Computed values

Task: estimate the PW91 result for monoclinic Al3Ga2As2Sb3 in Cm, #8.
Answer: me* 0.05 mₑ

Q: What does PBE+D3(BJ) give for monoclinic MoW2S3Se3 in Cm, #8 (remark: doubtful)?
A: The me* is 0.59 mₑ.

Task: estimate the r2SCAN+rVV10 result for trigonal Nb2MgPb2SrO9 in P-3m1, #164.
Answer: me* 0.72 mₑ

Q: What does GGA-PBE give for rhombohedral Pt2Ti2GeSi in R3m, #160?
A: The me* is 0.54 mₑ.

Task: estimate the DFT-LDA result for rhombohedral Al2GaScO6 in R3, #146.
Answer: me* 0.49 mₑ

Task: estimate the rSCAN result for PbI2 in Cmce.
Answer: me* 0.35 mₑ

Q: What does GGA-PBEsol give for rhombohedral PbGe4C5 in R3m, #160?
A: The me* is 0.35 mₑ.

Q: What does PBE+D3 give for trigonal ordered Mg0.5Zn0.5Se in P3m1, #156?
A: The me* is 0.13 mₑ.